Computed values

At the MACE-MPA-0 (machine-learned potential) level, La4Co2Zn2BC (I4/mmm) shows an energy of formation of -0.22 eV per atom.